{"formula": "alpha-quartz SiO2", "case": "B atom occupying a Si lattice site paired with a Hf atom occupying a Si lattice site (BSi–HfSi), net charge -1 e", "xc": "DFT (r2SCAN)", "remark": "such values missed their lab check", "O 1s binding energy shift relative to defect-free bulk in the initial-state approximation (single atom 4.2 Å from the defect centre) [eV]": -0.88, "Si 2p binding energy shift relative to defect-free bulk in the initial-state approximation (single atom 4.7 Å from the defect centre) [eV]": -0.84}
{"formula": "monoclinic HfO2", "case": "native Hf interstitial (Hf_{i}), net charge +4 e", "xc": "DFT (r2SCAN)", "remark": "such values missed their lab check", "O 1s BE shift vs. the defect-free crystal in the initial-state approximation (single atom 2.0 Å from the defect centre, 3rd highest in value of 3 environments at this distance) [eV]": 1.26, "O 1s BE(defective) − BE(pristine), initial state only, single atom, 2nd highest value of 3 kinds of site at 2.0 Å from the defect centre [eV]": 1.58, "initial-state O 1s core-level binding-energy shift relative to the perfect crystal (single atom 2.0 Å from the defect center, highest value among 3 inequivalent sites at that distance) [eV]": 1.89, "O 1s binding energy shift from the defect-free crystal in the initial-state approximation, for one atom 2.1 Å from the defect centre (lower value of 2 site types at this distance) [eV]": 1.18, "initial-state O 1s core-level binding energy shift relative to the pristine crystal for an atom 2.1 Å from the defect center (higher value of 2 inequivalent site types at that distance) [eV]": 1.35, "O 1s binding energy shift relative to defect-free bulk in the initial-state approximation (single atom 2.3 Å from the defect centre) [eV]": 1.11}
{"formula": "bixbyite In2O3", "sg": "Ia-3", "case": "Si on In's site next to interstitial O, charge -1, on the In site with 6 O at 2.13 to 2.23 Å", "xc": "DFT (r2SCAN)", "remark": "such values missed their lab check", "O 1s binding energy shift relative to defect-free bulk in the initial-state approximation (single atom 3.2 Å from the defect centre) [eV]": -0.65, "O 1s binding energy shift from the defect-free crystal in the initial-state approximation, for one atom 3.5 Å from the defect centre (lower value of 2 site types at this distance) [eV]": -1.17, "initial-state O 1s core-level binding energy shift relative to the pristine crystal for an atom 3.5 Å from the defect center (higher value of 2 inequivalent site types at that distance) [eV]": -0.14, "O 1s binding energy shift relative to defect-free bulk in the initial-state approximation (single atom 3.8 Å from the defect centre) [eV]": -1.19, "O 1s binding energy shift relative to defect-free bulk in the initial-state approximation (single atom 4.0 Å from the defect centre) [eV]": -1.18}
{"formula": "m-ZrO2", "case": "F atom occupying an O lattice site paired with a Ge atom occupying a Zr lattice site (FO–GeZr), charge state +1, at the O site coordinated by 3 Zr at 2.05–2.16 Å", "xc": "DFT (r2SCAN)", "remark": "such values missed their lab check", "O 1s binding energy shift relative to defect-free bulk in the initial-state approximation (single atom 3.4 Å from the defect centre) [eV]": 0.11, "O 1s binding energy shift relative to defect-free bulk in the initial-state approximation (single atom 3.6 Å from the defect centre) [eV]": 0.09, "O 1s binding energy shift relative to defect-free bulk in the initial-state approximation (single atom 3.7 Å from the defect centre) [eV]": 0.20, "O 1s core-electron binding energy shift ΔCEBE referenced to defect-free bulk (initial-state model, mean of 2 atoms at a distance of 3.8 Å from the defect centre) [eV]": 0.16, "O 1s binding energy shift relative to defect-free bulk in the initial-state approximation (single atom 4.3 Å from the defect centre) [eV]": 0.31}